{"formula": "rhombohedral lanthanum aluminate", "sg": "R3̄c", "case": "Ta dopant on an Al site (TaAl)", "xc": "HSE06", "zero phonon line (hole capture at charge +1) [eV]": 4.66, "relaxation energy (hole capture at charge +1) [eV]": 1.06, "mean phonon energy (hole capture at charge +1) [meV]": 79, "lower bound on the Huang Rhys factor (hole capture at charge +1)": 13.4, "classical barrier to nonradiative capture (hole capture at charge +1) [eV]": 3.06, "emission peak if radiative (hole capture at charge +1) [eV]": 3.60}
{"formula": "amorphous In-Ga-Zn oxide (In:Ga:Zn = 2:1:3)", "case": "O atom (bonded to 3 In and 1 Zn; 3.31 Å from the defect) at an O vacancy (charge 0; the missing O was bonded to 3 In and 1 Zn; nearest metals In at 1.7 Å, Zn at 1.9 Å, In at 2.5 Å, In at 2.6 Å and In at 3.2 Å)", "xc": "r²SCAN", "remark": "not checked against measurements; a learned potential made the glass; includes a lasting rearrangement of the glass; with the core hole its sign may differ", "initial-state O 1s binding-energy shift (relative to its element's mean in the defect-free film) [eV]": -0.47, "initial-state O 1s binding-energy shift (relative to the same atom without the defect) [eV]": 0.01}
{"formula": "beta-gallium oxide", "sg": "C2/m", "case": "defect pair of a Li dopant on a Ga site and a Hf dopant on a Ga site (LiGa–HfGa), charge 0, spin 1/2, on the Ga site with 6 O at a mean 2.00 Å and the Ga site with 6 O at a mean 2.00 Å, about C1 symmetry, nucleus: Li with 6 O at 1.98 to 2.15 Å, part of the defect, 2.13 Å from the atom with the most spin", "xc": "r2SCAN on HSE06 geometries", "isotropic ⁷Li hyperfine coupling a [MHz]": -1.82, "axial ⁷Li hyperfine coupling b (A∥ = a + 2b) [MHz]": 2.13, "quadrupole coupling eQVzz/h of ⁷Li [MHz]": 0.14, "net spin on the atom (in its Voronoi cell) [electrons]": -0.002}
{"formula": "bare Ge(100), with buckled dimers (p(2×2))", "case": "band of the symmetric C-H stretch of CH3 bonded to N (5 modes per cell) at the reacting site after the step Hf(NMe2)4 → Hf(NMe2)3* + NMe2*, 1.3 nm² cell", "xc": "r2SCAN+rVV10", "remark": "not checked against measurements; the product may have lower forms", "infrared intensity (per cell, field normal to the surface) [km/mol]": 130}
{"formula": "palladium silicide (Pd₂Si)", "sg": "P6̄2m", "case": "Cr dopant on a Pd site (CrPd), energetically preferred site among the inequivalent ones", "xc": "r²SCAN", "remark": "not checked against measurements", "solution energy (against bulk Cr and bulk Pd) [eV]": 0.89}
{"formula": "2H-WS2 (P63/mmc) with Se on 2.08% of the S sites (7.7×10²⁰ cm⁻³)", "case": "bulk layered crystal, periodic array of neutral dopants, at the undoped r2SCAN+rVV10 lattice, no spin-orbit coupling", "xc": "LAK on r2SCAN+rVV10 geometries", "remark": "not checked against measurements", "band velocity relative to the undoped band's (corrected for the array's band folding, conduction band, at the level that one electron per dopant would reach)": 1.01, "spectral weight kept by the unfolded band (conduction band, at the level that one electron per dopant would reach) [%]": 99, "share of the band on Se (conduction band, at the level that one electron per dopant would reach) [%]": 0.7, "share of the band on the replaced atom before doping (conduction band, at the level that one electron per dopant would reach) [%]": 0.5}
{"formula": "MgZnO2 (Pmc21) with Ge on 6.25% of the Zn sites (1.3×10²¹ cm⁻³)", "case": "ordered alloy, periodic array of neutral dopants, at the undoped r2SCAN lattice, site symmetry m, no spin-orbit coupling", "xc": "TASK on r2SCAN geometries", "remark": "not checked against measurements; another form is close in energy, and other methods may prefer it", "computed mean energy of the second-lowest impurity band in the gap (above the valence band edge) [eV]": 1.67, "computed bottom of the second-lowest impurity band in the gap (above the valence band edge) [eV]": 1.58, "computed top of the second-lowest impurity band in the gap (above the valence band edge) [eV]": 1.71, "filling of the second-lowest impurity band in the gap [%]": 100, "share on Ge of the second-lowest impurity band in the gap [%]": 26, "share on Ge's neighbors of the second-lowest impurity band in the gap [%]": 51}
{"formula": "amorphous In-Ga oxide (In:Ga = 1:5)", "case": "O atom (bonded to 3 Ga; 2.63 Å from the defect) at interstitial H (charge -1; as H on metal; nearest metals Ga at 1.6 Å, Ga at 2.1 Å, In at 2.9 Å, Ga at 3.0 Å and Ga at 3.0 Å)", "xc": "LAK on r2SCAN geometries", "remark": "such values missed their lab check; a learned potential made the glass; usually not the lowest form at this charge", "quadrupole coupling C_Q of ¹⁷O [MHz]": 5.41}
{"formula": "H_i near the Al₂O₃/Al₀.₂₅Ga₀.₇₅N(0001) interface", "case": "0.9 Å into the Al0.25Ga0.75N from interface 2, the N face, (000-1), of Al0.25Ga0.75N against Al2O3, bonded to 1 N at charge +1, bonded to 2 Al at charge -1, Fermi level at the VBM of Al0.25Ga0.75N, against H2 molecules", "xc": "HISS", "remark": "one site in one model; not checked against measurements", "formation energy (charge +1) [eV]": -2.84}
{"formula": "bilayer of GaSe-type GaInSe2 (Se-Ga-In-Se from the bottom) on SnSe2 in AbC CaaC stacking", "case": "site order bottom to top, uppercase = anion, coherently strained layers", "xc": "LDA", "remark": "not checked against measurements", "energy relative to AbC AbbA stacking [meV per unit cell]": 89.39, "interlayer spacing between the facing atomic planes [Å]": 3.748, "electrostatic potential step (vacuum above minus below) [mV]": -200.1}
{"formula": "(NH₂ + H)/Si(100)-(2×1) with one pair on every dimer and all pairs oriented alike along the row", "case": "band of the Hf-N stretch of N bonded to two C and Hf (mixed with the rock of CH3 bonded to C; rock of CH3 bonded to N; the higher in wavenumber of 2 such; 2 modes per cell) at the reacting site after the step N-H* + Hf(NEtMe)4 → N-Hf(NEtMe)3* + HNEtMe, computational cell 1.2 nm² in area", "xc": "rev-vdW-DF2", "remark": "the product may have lower forms", "harmonic wavenumber (intensity-weighted mean) [cm-1]": 549}
{"formula": "clean AlN(11-20)", "case": "neutral Be atom on Al's site, 1.07 nm² cell", "xc": "r2SCAN+rVV10", "remark": "includes a rearrangement of the surface; its k-points omit Γ, so the gap may be too wide", "highest occupied level of the slab (with Be in the fourth atomic layer, relative to vacuum) [eV]": -5.85, "lowest unoccupied level of the slab (with Be in the fourth atomic layer, relative to vacuum) [eV]": -5.01, "highest occupied level of the slab (with Be in the fifth atomic layer, relative to vacuum) [eV]": -6.09}
{"formula": "polar orthorhombic HfO₂ (space group Pca2_1) with 3.12% of the cations replaced by Sr and 3.12% by Mo", "case": "fully relaxed at zero stress, one Hf₃₀SrMoO₆₄ special quasirandom structure, uniform switching path that exchanges the polar and spacer layers", "xc": "HSE06 on r2SCAN+rVV10 geometries", "remark": "another path to the same state is lower", "computed band gap (at the transition state) [eV]": 3.58}
{"formula": "hafnium disilicide (HfSi₂)", "sg": "Cmcm", "case": "freestanding 0.58-nm-diameter nanowire oriented along the [100] direction, 6-atom Hf₂Si₄ repeat unit", "xc": "r²SCAN", "remark": "magnetic here, unlike the bulk, perhaps spuriously; another spin state competes", "density of states at the Fermi level [states/(eV atom)]": 0.593}
{"formula": "reaction Rh(cod)(Cp)* → Rh(cyclo[CH2CH2CHCHCH2CHCHCH])(Cp)* + H* on Rh(211) precovered with 1.1 (Cp) per nm²", "case": "1.78 nm² cell, cod: 1,5-cyclooctadiene", "xc": "harmonic transition-state theory on r2SCAN+rVV10//rev-vdW-DF2", "remark": "the same calculation in rev-vdW-DF2 missed its lab check on clean surfaces' barriers; the slab's lower magnetic state isn't used; may be too fast, as any rise to the separated fragments isn't counted", "log10 of the reaction probability per collision from the gas (300 °C, if the layer doesn't block it)": 0.0}
{"formula": "single silver adatom at the B-type step edge, with its triangular microfacet, on platinum (111)", "xc": "transition-state theory on r2SCAN+rVV10 with PBEsol's prefactor", "remark": "this method missed its lab check on barriers; the slab's magnetism may be an artefact", "rate per path of descending the step by a hop (25 °C) [s⁻¹]": 300000, "rate per path of descending the step by a hop (100 °C) [s⁻¹]": 6.8e+06, "rate per path of descending the step by a hop (250 °C) [s⁻¹]": 2.4e+08, "rate per path of descending the step by a hop (400 °C) [s⁻¹]": 1.7e+09}
{"formula": "Sb substituting for Si at the coincidence interface of Si-terminated CoSi2(111) with Ti(0001)", "case": "one solute atom per 0.86 nm², matched at 7:12 surface cells, rotated by 10.9°, Ti strained by -2.2% and -2.2%", "xc": "GGA-PBEsol", "remark": "not checked against measurements; an idealized interface, with no sites tried inside the Ti; the partner has distorted; the interface was relaxed in a higher electronic state", "segregation energy from a substitutional site in bulk CoSi2 (negative if bound) (most stable site) [eV]": -0.72}
{"formula": "bare Si0.5Ge0.5(100), with buckled dimers (p(2×2))", "case": "surface Ge atom (bonded to 2 Si and Ge, and to Ru of the adsorbate; 0.7 Å below the adsorbate-free surface's top heavy atom) beside intact adsorbed Ru(EtCp)2, coverage 0.82 per nm²", "xc": "PBEsol ΔSCF on r2SCAN+rVV10 geometries", "remark": "its lab check passed, but had no case like this; one random arrangement of the alloy; partly dissociated, with a bond stretched by over 18%; a 3p hole stands in for the 3d one", "core-level Ge 3d5/2 binding energy (from the vacuum level of the adsorbate-free surface, calibrated to one measured line) [eV]": 33.89, "core-level Ge 3d5/2 binding-energy shift (relative to the substrate's own line) [eV]": -0.03}
{"formula": "gas-phase dissociative electron attachment e⁻ + Ti(C5Me5)H3 → Ti(C5Me5)H2 + H⁻", "xc": "r2SCAN-D4//ωB97X-D3(BJ)", "remark": "not checked against measurements", "thermochemical threshold energy at 0 K [eV]": 1.88}
{"formula": "N DB with three Ga back bonds near the Al₂SiO₅/(0001) GaN interface", "case": "1.1 Å into the GaN from interface 2, the N face, (000-1), of GaN against Al2SiO5, total charge +1, reaction: among the atoms of N-H + H on an anion, a step that breaks N-H and O-H and forms N-H and O-H", "xc": "r²SCAN", "remark": "one path at one site in one model; a more direct path may be much lower; not checked against measurements", "energy of the transition state relative to the neutral dangling bond alone, H2 in the gas and a hole at the valence edge of GaN [eV]": -1.85}
{"formula": "tantalum diboride (TaB₂)", "sg": "P6/mmm", "case": "vacancy-mediated migration of Ti, Ta-site substitutional–vacancy pair, vacancy also on the Ta site", "xc": "r²SCAN", "remark": "this method missed its lab check; the ideal crystal is unstable in this method", "activation energy of diffusion at a fixed vacancy concentration [eV]": 6.29}
{"formula": "Sn(NMe2)4 adsorbed on GaN(0001), with NH2 on three in four of the top Ga atoms and NH3 on the rest", "case": "non-dissociative adsorption, θ = 0.95 nm⁻²", "xc": "r2SCAN+rVV10", "remark": "not checked against measurements; the slab has an unscreened polarization field", "adsorption energy (negative if bound) [eV]": -0.74}
{"formula": "isolated Ta adatom on Ir(111) under 3% biaxial tensile strain", "xc": "transition-state theory on r2SCAN+rVV10", "remark": "not checked against measurements", "rate per path of hopping in the easiest direction (25 °C) [s⁻¹]": 240, "rate per path of hopping in the easiest direction (100 °C) [s⁻¹]": 25000, "rate per path of hopping in the easiest direction (250 °C) [s⁻¹]": 4.9e+06, "rate per path of hopping in the easiest direction (400 °C) [s⁻¹]": 9.2e+07}
{"formula": "rutile germanium dioxide", "case": "Tc dopant on a Ge site (TcGe), charge +2, spin 1/2, about D2h symmetry, nucleus: Ge with 6 O at 1.85 to 1.99 Å, 3.5 Å from the atom with the most spin, mean of 4 alike", "xc": "PBEsol on HSE06 geometries", "remark": "the sign means little, as η is near 1", "quadrupole coupling eQVzz/h of ⁷³Ge [MHz]": -18.5}